{"formula": "amorphous Ga-Zn-O with Ga:Zn = 2:1", "case": "Ga atom (bonded to 4 O at 1.81 to 1.85 Å), pristine structure from quench run 5", "xc": "r2SCAN with semicore states", "remark": "such values missed their lab check; a learned potential made the glass", "C_Q(⁷¹Ga) [MHz]": 7.0}
{"formula": "amorphous Ga-Zn-O with Ga:Zn = 1:1", "case": "Ga atom (bonded to 4 O; to 5 O without the defect; 1.91 Å from the defect) at an O vacancy (charge 0; the missing O was bonded to 1 Ga and 3 Zn; nearest metals Zn at 1.5 Å, Zn at 1.6 Å, Zn at 1.9 Å, Ga at 1.9 Å and Zn at 3.7 Å)", "xc": "HSE06 on r2SCAN geometries", "remark": "such values missed their lab check; a learned potential made the glass", "C_Q(⁷¹Ga) [MHz]": 15.9}
{"formula": "amorphous Ga-Zn oxide (Ga:Zn = 5:1)", "case": "Ga atom (bonded to 4 O; 3.76 Å from the defect) at interstitial H (charge -1; as a hydroxyl; nearest metals Ga at 2.4 Å, Ga at 2.5 Å, Ga at 2.6 Å, Ga at 3.1 Å and Ga at 3.2 Å)", "xc": "r2SCAN", "remark": "such values missed their lab check; a learned potential made the glass; metals trap two of the electrons; includes a lasting rearrangement of the glass", "C_Q(⁷¹Ga) [MHz]": -17.4, "asymmetry parameter η of the electric field gradient tensor": 0.86}
{"formula": "Ga₂O₃ in the amorphous state", "case": "Ga atom (bonded to 5 O; to 6 O without the defect; 3.84 Å from the defect) at an O vacancy (charge +2; the missing O was bonded to 4 Ga; nearest metals Ga at 2.1 Å, Ga at 2.1 Å, Ga at 2.3 Å, Ga at 2.4 Å and Ga at 3.1 Å)", "xc": "r2SCAN", "remark": "such values missed their lab check; a learned potential made the glass", "C_Q(⁷¹Ga) [MHz]": -14.1, "asymmetry parameter η of the electric field gradient tensor": 0.47}
{"formula": "a-In–Ga–Zn–O with cation ratio In:Ga:Zn = 1:4:1", "case": "Ga atom (bonded to 5 O; 3.49 Å from the defect) at an O vacancy holding two H (charge 0; as two H on metals; the missing O was bonded to 3 Ga and 1 Zn; nearest metals Ga at 1.7 Å, Ga at 2.0 Å, Ga at 2.4 Å, Zn at 2.7 Å and Ga at 3.5 Å)", "xc": "HSE06 on r2SCAN geometries", "remark": "such values missed their lab check; a learned potential made the glass", "C_Q(⁷¹Ga) [MHz]": 16.6}
{"formula": "amorphous In-Ga oxide (In:Ga = 1:2)", "case": "Ga atom (bonded to 6 O; 3.71 Å from the defect) at an O vacancy holding two H (charge +2; as one H on metal and a hydroxyl; the missing O was bonded to 2 In and 1 Ga; nearest metals Ga at 1.9 Å, In at 2.7 Å, Ga at 3.0 Å, Ga at 3.2 Å and In at 3.4 Å)", "xc": "HSE06 on r2SCAN geometries", "remark": "such values missed their lab check; a learned potential made the glass", "C_Q(⁷¹Ga) [MHz]": 16.7}
{"formula": "amorphous Ga-Zn-O with Ga:Zn = 1:5", "case": "Ga atom (bonded to 4 O; 2.40 Å from the defect) at interstitial H (charge -1; as a hydroxyl; nearest metals Zn at 2.3 Å, Zn at 2.3 Å, Ga at 2.4 Å, Zn at 2.4 Å and Zn at 2.6 Å)", "xc": "LAK on r2SCAN geometries", "remark": "such values missed their lab check; a learned potential made the glass; it may ionize in a larger cell; metals trap two of the electrons, and in HSE06 such forms are almost never as stable as charge +1", "C_Q(⁷¹Ga) [MHz]": 13.2}
{"formula": "amorphous In-Ga-Zn oxide (In:Ga:Zn = 1:2:1)", "case": "Ga atom (bonded to 4 O; 3.16 Å from the defect) at an O vacancy (charge 0; the missing O was bonded to 1 In, 1 Ga and 1 Zn; nearest metals Ga at 1.7 Å, Zn at 1.7 Å, In at 2.9 Å, Ga at 3.1 Å and Ga at 3.2 Å)", "xc": "r2SCAN", "remark": "such values missed their lab check; a learned potential made the glass; includes a lasting rearrangement of the glass", "C_Q(⁷¹Ga) [MHz]": -22.8, "asymmetry parameter η of the electric field gradient tensor": 0.23}
{"formula": "a-In–Ga–Zn–O with cation ratio In:Ga:Zn = 2:3:1", "case": "Ga atom (bonded to 4 O; 3.70 Å from the defect) at interstitial H (charge +1; as a hydroxyl; nearest metals Ga at 2.5 Å, In at 2.7 Å, In at 2.9 Å, Zn at 3.1 Å and Ga at 3.1 Å)", "xc": "LAK on r2SCAN geometries", "remark": "such values missed their lab check; a learned potential made the glass", "C_Q(⁷¹Ga) [MHz]": -13.5}
{"formula": "amorphous In-Ga-O with In:Ga = 1:5", "case": "Ga atom (bonded to 5 O at 1.89 to 2.29 Å), pristine structure from quench run 8", "xc": "LAK on r2SCAN geometries", "remark": "such values missed their lab check; a learned potential made the glass", "C_Q(⁷¹Ga) [MHz]": -14.6}
{"formula": "amorphous In-Ga-O with In:Ga = 2:1", "case": "Ga atom (bonded to 4 O at 1.83 to 1.85 Å), pristine structure from quench run 4", "xc": "LAK on r2SCAN geometries", "remark": "such values missed their lab check; a learned potential made the glass", "C_Q(⁷¹Ga) [MHz]": 13.9}